Computed values

Calculations on niobium vanadium germanide (NbV₄Ge) (space group Cmmm, orthorhombic) with revTPSS (remark: doubtful: it includes the strain energy of another functional's geometry) yield an energy of mixing from V5Ge and Nb5Ge in the Cmmm structure of 54.83 meV/atom.
Calculations on Nb4VGe (space group Amm2) with BLYP (remark: doubtful: it includes the strain energy of another functional's geometry) yield an energy of mixing from V5Ge and Nb5Ge in the Cmmm structure of 27.40 meV/atom.